With HSE06, we obtain for Sc2GeO (No. 194) a bulk modulus of 128 GPa.